First-principles data

| Formula | Space group | Case | Theory | Remark | Surface energy [J/m²] |
|---|---|---|---|---|---|
| GeMgPt (10-11) | P-62m | - | r2SCAN | - | 1.02 |
| Al39Ti19Zr2 (010) | Pmm2 | - | r2SCAN | - | 1.90 |
| BeMgO12P4 (100) | C222_1 | - | r2SCAN | - | 0.88 |
| PtCu3Be4 | Im-3m | (211) surface | r2SCAN | - | 1.98 |
| NaCu5V2O12 | Pn-3 | (100) surface | r2SCAN | - | 0.82 |
| ReSi4V (11-21) | P6_422 | - | r2SCAN | may be polar | 2.04 |
| TlDy15O23(O2) | P1 | (113) surface | r2SCAN | - | 1.05 |
| Co3MnScTa (0001) | R3m | - | r2SCAN | - | 2.24 |